DFT results

PBEsol predicts that a neutral Si monovacancy (site 5 of 10) in SnGeSi14 (space group Cm, monoclinic) (32 atoms per supercell) has a mean outward shift of the defect site's first shell of neighbours of -0.371 Å and a largest shift of a host atom of 1.129 Å.

r²SCAN predicts that a neutral H monovacancy in strontium dihydride (SrH2) (space group Fm-3m, cubic) (24 atoms per supercell) has a mean outward shift of the defect site's first shell of neighbours of 0.123 Å and a largest shift of a host atom of 0.183 Å.

PBEsol gives a neutral Mg antisite on the Ti site in Mg2TiSiO6 (space group R3, rhombohedral) (40 atoms per supercell) a mean outward shift of the defect site's first shell of neighbours of 0.083 Å and a largest shift of a host atom of 0.108 Å.

PBEsol predicts that a neutral Hf vacancy in HfO2 (space group P42/nmc) (under +3% of biaxial strain in the (001) plane, 24-atom cell) has a mean outward shift of the defect site's first shell of neighbours of 0.148 Å and a largest shift of a host atom of 0.223 Å.

PBE gives a neutral O monovacancy (next to 2 Sb and 1 Zn) in schafarzikite-type zinc antimonite (28 atoms per supercell) a mean outward shift of the defect site's first shell of neighbours of -0.069 Å and a largest shift of a host atom of 0.213 Å.

LDA predicts that a neutral Sc monovacancy (site 2 of 3) in YSc5N6 (space group P-3m1, trigonal) (36 atoms per supercell) has a mean outward shift of the defect site's first shell of neighbours of 0.162 Å and a largest shift of a host atom of 0.163 Å.

PBEsol gives a neutral N monovacancy (site 2 of 2) in beta-niobium subnitride (27 atoms per supercell) a mean outward shift of the defect site's first shell of neighbours of 0.013 Å and a largest shift of a host atom of 0.036 Å.

PBE+D3(BJ) predicts that a neutral Se antisite on the Te site (site 1 of 2) in InGa3TeSe3 (space group P1, triclinic) (32 atoms per supercell) has a mean outward shift of the defect site's first shell of neighbours of -0.057 Å and a largest shift of a host atom of 0.075 Å.